Computed values

LDA gives Si substituting for Ag in chalcopyrite AgInS2 (I-42d) (1 in 10) (remark: doubtful: it includes the strain energy of another functional's geometry) a substitution energy of 1.78 eV.

PET-MAD-S 1.6 (machine-learned potential) predicts that antimony-site arsenic in Cu₃SbSe₄ (#121) (on 1 of 4 sublattice sites) has a substitution energy of 0.26 eV.

LDA predicts that Si substituting for N in Zr2N2Se (P63/mmc) (1 in 16) (remark: doubtful: it includes the strain energy of another functional's geometry) has a substitution energy of 6.66 eV.

SG4 predicts that hafnium-site antimony in HfNi₂Si₂ (#139) (on 1 of 5 sublattice sites) has a substitution energy of 4.11 eV.

r2SCAN+D3(BJ) predicts that As substituting for S (site 4 of 4) in Pt5S4Se3Te3 (P1) (1 in 8) has a substitution energy of 0.32 eV.

r2SCAN gives palladium-site gold in YPt₅Pd₂ (#55) (on 1 of 8 sublattice sites) a substitution energy of 0.20 eV.

PET-OMat-S (machine-learned potential) predicts that sulfur-site antimony (site 3 of 3) in a sheet of ordered PtS₁.₅Se₀.₅ (on 1 of 18 sublattice sites) has a substitution energy of 0.59 eV.

LDA predicts that tin-site lead in SnSe₅ (#12) (on 1 of 6 sublattice sites) (remark: doubtful: it includes the strain energy of another functional's geometry) has a substitution energy of 0.97 eV.

HSE06 gives oxygen-site fluorine (2-fold site) in Ba₅Cr₅O₁₄ (#164) (on 1 of 14 sublattice sites) (remark: not the ground state) a substitution energy of -1.42 eV.

SevenNet-l3i5 (machine-learned potential) gives phosphorus-site arsenic in SrFe₂P₄ (#139) (on 1 of 16 sublattice sites) a substitution energy of 0.65 eV.

WC predicts that gallium-site thallium (4-fold site) in Sr₂Ni₄Ga₃Sn (#21) (on 1 of 9 sublattice sites) (remark: doubtful: it includes the strain energy of another functional's geometry) has a substitution energy of 0.88 eV.

vdW-DF gives scandium-site zirconium in CaScZn₄ (#216) (on 1 of 4 sublattice sites) (remark: doubtful: it includes the strain energy of another functional's geometry) a substitution energy of 0.59 eV.

HSE06 gives Sn substituting for Ga (4-fold site) in Ba6Ga5N (R-3c) (1 in 10) a substitution energy of -0.35 eV.

r2SCAN+rVV10 predicts that zinc-site indium in BaZnSe₂ (#84) (on 1 of 8 sublattice sites) (remark: doubtful: it includes the strain energy of another functional's geometry) has a substitution energy of 1.77 eV.

SevenNet-0+D3(BJ) (machine-learned potential) gives fluorine-site bromine (3-fold site) in KCd₂F₅ (#71) (on 1 of 20 sublattice sites) a substitution energy of 2.29 eV.

PBEsol predicts that scandium-site hafnium (site 3 of 3) in Sc₅AlN₆ (#164) (on 1 of 20 sublattice sites) (remark: doubtful) has a substitution energy of -0.62 eV.